crystal & symmetry & case & method & strain energy [meV per atom] & direction-averaged in-plane stress σ_ip (positive for tension) [GPa] \\
\hline
TaMoIr3Co3 & Amm2, orthorhombic & -1.5% biaxial strain in the (010) plane & MACE-MPA-0 (machine-learned potential) & 10.09 & -8.078 \\